Q: What does HSE06 hybrid DFT give for Mn (R-3m) (+2% biaxial strain in the (0001) plane, other dimensions held) (remark: without LO-TO splitting)?
A: The highest optical phonon frequency at Γ is 278 cm-1.